crystal; space group; system; functional; remark; result
VCuCd2; P4/mmm; -; LDA; -; "DOS within ~0.4 eV of EF 0.784 states/eV per atom; maximum local spin moment 1.755 μB"
W3NbS6Te2; Imm2; in the W3VS6Te2 lattice; r²SCAN; -; DOS within ~0.4 eV of EF 0.282 states/eV per atom
InCuS; R-3m; -; HSE; doubtful: the average over energy may be far from the value at the Fermi level itself, and can even change the other way; DOS within ~0.4 eV of EF 0.091 states/eV per atom
La3Rh2ZnGa2; Imm2; -; HSE; -; DOS within ~0.4 eV of EF 0.609 states/eV per atom
W5VN6; P3m1; -; rVV10; -; DOS within ~0.4 eV of EF 0.703 states/eV per atom
InGa6N4As3; R3m; +1% equibiaxial strain in (0001); HSE12s; -; "DOS within ~0.4 eV of EF 0.068 states/eV per atom; strain energy 2.271 meV per atom; average in-plane normal stress (+ tensile, − compressive) 2.211 GPa"
Pd3TaTeSe7; Pm; uniaxial strain ε = +1.2% along [001]; rVV10; -; "DOS within ~0.4 eV of EF 0.438 states/eV per atom; strain energy 0.388 meV per atom; σ_uniaxial (tensile > 0) 0.580 GPa"
NiWSe4; P2/c; -1.5% uniaxial strain along [100]; LDA; -; DOS within ~0.4 eV of EF 0.666 states/eV per atom